First-principles data

RPBE//rev-vdW-DF2 predicts that CH2CCHCCH adsorbed on Mo(111) (remark: the same calculation in rev-vdW-DF2 missed its lab check on binding energies) has a harmonic-oscillator adsorption free energy at 10 Pa, 200 °C of -2.19 eV, a harmonic-oscillator adsorption free energy at 10 Pa, 300 °C of -1.87 eV and a harmonic-oscillator adsorption free energy at 10 Pa, 400 °C of -1.54 eV.
optB88-vdW//rev-vdW-DF2 gives HF adsorbed on Si-terminated C54-TiSi2(111) (remark: the same calculation in rev-vdW-DF2 missed its lab check on binding energies) a harmonic-oscillator adsorption free energy at 10 Pa, 200 °C of 0.70 eV, a harmonic-oscillator adsorption free energy at 10 Pa, 300 °C of 0.88 eV and a harmonic-oscillator adsorption free energy at 10 Pa, 400 °C of 1.06 eV.
optB88-vdW//rev-vdW-DF2 gives HN(CH3)2 adsorbed on Ru(0001) (remark: the same calculation in rev-vdW-DF2 missed its lab check on binding energies) a harmonic-oscillator adsorption free energy at 10 Pa, 200 °C of -0.14 eV, a harmonic-oscillator adsorption free energy at 10 Pa, 300 °C of 0.11 eV and a harmonic-oscillator adsorption free energy at 10 Pa, 400 °C of 0.36 eV.